Computed values

According to r2SCAN+rVV10, a zero-bias MIM junction of FE Hf0.5Zr0.5O2(001) (Pca2_1) with Mo(110) on both sides (8 cation planes thick, ordered alloy, bcc Mo strained to fit the film, abrupt single-domain model, polarization counted from cubic fluorite, with 1/2 F added for each outermost cation at its top interface, polarized toward the top interface, at the interface that the polarization points toward) (remark: not checked against measurements) has a surface density of contacts between the film's O and the electrode's Mo of 13.9 per nm², a minimum O(film)–Mo(electrode) interatomic distance d_min of 2.10 Å, an average O(film)–Mo(electrode) contact distance of 2.20 Å, a surface density of contacts between the film's Zr and the electrode's Mo of 15.1 per nm², a minimum Zr(film)–Mo(electrode) interatomic distance d_min of 2.89 Å and an average Zr(film)–Mo(electrode) contact distance of 3.39 Å.